Simulation summary

- (100) Pb4Se3Te surface [C2/m], 7.1 Å film: GGA-PBEsol EA 4.9 eV
- 4H-tin disulfide [P6_3mc], ultrathin sheet, 2 layers: r²SCAN+D3(BJ) EA 5.3 eV [measured: SnS2 (P-3m1): electron affinity 4.2 eV]
- (11-20) AlInO4Zn surface [R3m], 4.9 Å film: HSE03 EA 4.0 eV
- (010) m-zirconia surface, 5.2 Å film: GGA-PBEsol EA 1.6 eV [measured: ZrO2 (phase not stated): electron affinity 2.4 eV]
- (11-20) B2NP surface [R3m], 7.3 Å film: GGA-PBEsol EA 4.9 eV
- In4AlP2As3 [I-4m2], (100) surface, 8.4 Å film: r²SCAN+D3(BJ) EA 3.9 eV
- Pt2S4Se3Sn2Te, ultrathin sheet: GGA-PBEsol (remark: doubtful) EA 4.8 eV
- (110) silicon surface [Ia-3], 11.8 Å film, hydrogen-capped: DFT-LDA EA 4.3 eV
- boron phosphide, Ge replacing B (GeB) in a sheet, 1 in 16: GGA-PBE (remark: doubtful) EA 5.0 eV
- I6PbSn [R3], ultrathin sheet, 1 layer: HSE06@PBE EA 5.2 eV
- (010) CoIn2Na3O6 surface [C2/m], 4.7 Å film: HSE EA 2.9 eV
- (100) AlAs3GaIn surface [Imm2], 8.3 Å film: PBE+D3 EA 3.9 eV
- wurtzite AlSb [P63mc], (11-20) surface, 4.4 Å film: HSE06@PBE EA 3.5 eV [measured: AlSb (zincblende, F-43m): electron affinity 3.64 eV (300 K)]
- (100) As4CZr4 surface [I4/mmm], 4.6 Å film: GGA-PBEsol EA 3.8 eV
- (10-10) C6Si5Sn surface [P31m], 14.3 Å film: HSE EA 3.8 eV
- (110) rock-salt lead telluride surface [Fm-3m], 13.6 Å film: GGA-PBE EA 4.0 eV [measured: PbTe (cubic, Fm-3m): electron affinity 4.6 eV (298 K)]
- (110) O4SiSn surface [I4_1/amd], 11.6 Å film: r²SCAN EA 6.0 eV
- MgO2Zn, (11-20) slab, about 8 Å thick ({110} on the underlying cubic axes), with Sn for the outermost Zn: GGA-PBEsol EA 2.7 eV
- lonsdaleite (carbon), (0001) slab, 6.2 Å film, hydrogen-capped: HSE06@PBE EA 0.8 eV
- (11-20) Ge3Sn surface [R3m], 6.3 Å film, hydrogen-capped: r²SCAN EA 3.4 eV
- (11-20) CdInO4Sc surface [R3m], 8.7 Å film: GGA-PBE EA 4.1 eV
- (010) monoclinic gallium(III) selenide surface, 11.7 Å film: HSE06@PBE EA 3.8 eV
- BiSbSeTe2 [R3m], ultrathin sheet, 3 layers: PBE+D3(BJ) (remark: doubtful) EA 5.3 eV
- In2SSe, ultrathin sheet: PBEsol+D3(BJ) (remark: doubtful) EA 4.3 eV
- SeTeW [P-3m1], ultrathin sheet, 2 layers: DFT-LDA EA 3.6 eV
- strontium nitride fluoride, (11-20) slab, about 8 Å thick ({110} on the underlying cubic axes), with H for the outermost F: GGA-PBE EA 1.5 eV
- (11-20) bismuth phosphide surface [R3m], 10.2 Å film: PW91 EA 4.2 eV
- GaInS2 [R3m], ultrathin sheet, 1 layer: HSE06@PBE (remark: doubtful) EA 3.9 eV
- Mo3WS8, sheet: GGA-PBE EA 4.1 eV
- gallium selenide, ultrathin sheet: DFT-LDA EA 3.8 eV
- BiNbS2Se2 [Pm], ultrathin sheet, 3 layers: HSE (remark: doubtful) EA 5.2 eV
- (11-20) B2PSb surface [P3m1], 6.9 Å film: revPBE EA 4.1 eV